DFT results

formula	system	method	remark	result
amorphous In-Ga-Zn-O (In:Ga:Zn = 3:2:1)	In atom (with a share of the trapped electrons; neighbours O at 2.12, 2.18, 2.20 and 2.32 Å; nearest metal Ga at 2.68 Å; 2.12 Å from the defect) at an O vacancy (charge 0; the missing O was bonded to 2 In, 1 Ga and 1 Zn; nearest metals Ga at 1.5 Å, In at 2.1 Å, In at 2.6 Å, Zn at 2.9 Å and Zn at 3.0 Å)	HSE06 on r2SCAN geometries	such values missed their lab check, which had only other elements; a learned potential made the glass	¹¹⁵In quadrupole coupling C_Q (eQV_zz/h) -233 MHz; electric field gradient asymmetry parameter 0.69
amorphous In2O3	In atom (bonded to 7 O; to 6 O without the defect; 2.59 Å from the defect) at interstitial H (charge -1; as a hydroxyl; nearest metals In at 2.6 Å, In at 2.7 Å, In at 2.7 Å, In at 2.9 Å and In at 2.9 Å)	r²SCAN	such values missed their lab check, which had only other elements; a learned potential made the glass; metals trap two of the electrons, and in HSE06 such forms are almost never as stable as charge +1; includes a lasting rearrangement of the glass	¹¹⁵In quadrupole coupling C_Q (eQV_zz/h) 185 MHz; electric field gradient asymmetry parameter 0.54
amorphous In-Ga oxide (In:Ga = 2:1)	In atom (bonded to 5 O; 3.01 Å from the defect) at interstitial H (charge +1; as a hydroxyl; nearest metals In at 2.5 Å, In at 2.6 Å, In at 2.8 Å, Ga at 2.9 Å and In at 3.0 Å)	LAK on r2SCAN geometries	such values missed their lab check, which had only other elements; a learned potential made the glass; includes a lasting rearrangement of the glass	¹¹⁵In quadrupole coupling C_Q (eQV_zz/h) -143 MHz
amorphous In-Ga-Zn-O (In:Ga:Zn = 2:1:1)	In atom (bonded to 6 O; 2.52 Å from the defect) at interstitial H (charge +1; as a hydroxyl; nearest metals Zn at 2.5 Å, In at 2.5 Å, Ga at 2.7 Å, In at 2.7 Å and In at 2.9 Å)	HSE06 on r2SCAN geometries	such values missed their lab check, which had only other elements; a learned potential made the glass; includes a lasting rearrangement of the glass; the sign means little, as η is near 1	¹¹⁵In quadrupole coupling C_Q (eQV_zz/h) -208 MHz
amorphous InZnO_x (In/Zn = 5/1)	In atom (bonded to 5 O at 2.06 to 2.23 Å), quenched sample no. 7, free of defects	LAK on r2SCAN geometries	such values missed their lab check, which had only other elements; a learned potential made the glass	¹¹⁵In quadrupole coupling C_Q (eQV_zz/h) 179 MHz
amorphous In-Ga-Zn-O (In:Ga:Zn = 10:1:1)	In atom (bonded to 5 O at 2.05 to 2.19 Å), quenched sample no. 5, free of defects	r2SCAN with semicore states	such values missed their lab check, which had only other elements; a learned potential made the glass; the sign means little, as η is near 1	¹¹⁵In quadrupole coupling C_Q (eQV_zz/h) -215 MHz
amorphous In-Ga-Zn-O (In:Ga:Zn = 4:1:1)	In atom (bonded to 4 O; to 6 O without the defect; 2.99 Å from the defect) at interstitial H (charge -1; as a hydroxyl; nearest metals Zn at 2.5 Å, In at 2.5 Å, In at 2.7 Å, In at 2.8 Å and In at 3.0 Å)	LAK on r2SCAN geometries	such values missed their lab check, which had only other elements; a learned potential made the glass; metals trap two of the electrons, and in HSE06 such forms are almost never as stable as charge +1; includes a lasting rearrangement of the glass	¹¹⁵In quadrupole coupling C_Q (eQV_zz/h) -321 MHz
amorphous InGaO_x (In/Ga = 1/1)	In atom (bonded to 6 O; 3.16 Å from the defect) at interstitial H (charge +1; as a hydroxyl; nearest metals Ga at 2.5 Å, In at 2.7 Å, In at 2.7 Å, Ga at 2.8 Å and In at 3.1 Å)	HSE06 on r2SCAN geometries	such values missed their lab check, which had only other elements; a learned potential made the glass	¹¹⁵In quadrupole coupling C_Q (eQV_zz/h) -149 MHz
amorphous InZnO_x (In/Zn = 1/1)	In atom (bonded to 5 O; to 6 O without the defect; 2.68 Å from the defect) at an O vacancy (charge +2; the missing O was bonded to 4 In; nearest metals In at 1.7 Å, In at 2.5 Å, In at 2.7 Å, In at 2.7 Å and Zn at 3.5 Å)	HSE06 on r2SCAN geometries	such values missed their lab check, which had only other elements; a learned potential made the glass; the structure isn't a minimum in HSE06	¹¹⁵In quadrupole coupling C_Q (eQV_zz/h) 106 MHz
amorphous InGaO_x (In/Ga = 3/1)	In atom (neighbours O at 2.07, 2.09, 2.11 and 2.12 Å; nearest metal In at 3.11 Å; 2.48 Å from the defect) at an O vacancy (charge +2; the missing O was bonded to 3 In; nearest metals In at 2.5 Å, In at 2.6 Å, In at 2.9 Å, Ga at 3.1 Å and In at 3.2 Å)	LAK on r2SCAN geometries	such values missed their lab check, which had only other elements; a learned potential made the glass; includes a lasting rearrangement of the glass	¹¹⁵In quadrupole coupling C_Q (eQV_zz/h) -238 MHz; electric field gradient asymmetry parameter 0.72
amorphous In-Ga-Zn-O (In:Ga:Zn = 3:1:2)	In atom (bonded to 5 O; to 6 O without the defect; 2.06 Å from the defect) at an O vacancy with one H 2.1 Å away (charge -1; as H on metal; the missing O was bonded to 3 In; the metals nearest to the vacant site are In at 1.8 Å, In at 2.1 Å, In at 2.5 Å, In at 3.7 Å and In at 3.7 Å)	HSE06 on r2SCAN geometries	such values missed their lab check, which had only other elements; a learned potential made the glass; the structure isn't a minimum in HSE06; it may ionize in a larger cell; metals trap two of the electrons, and in HSE06 such forms are almost never as stable as charge +1	¹¹⁵In quadrupole coupling C_Q (eQV_zz/h) 277 MHz
a-InGaZnO4 at a low density of 5.53 g/cm³	In atom (bonded to 5 O; to 6 O without the defect; 2.61 Å from the defect) at an O vacancy (charge 0; the missing O was bonded to 2 In and 2 Ga; nearest metals Ga at 1.8 Å, In at 1.9 Å, Ga at 2.4 Å, In at 2.6 Å and Ga at 3.4 Å)	LAK on r2SCAN geometries	such values missed their lab check, which had only other elements; a learned potential made the glass; the sign means little, as η is near 1	¹¹⁵In quadrupole coupling C_Q (eQV_zz/h) -186 MHz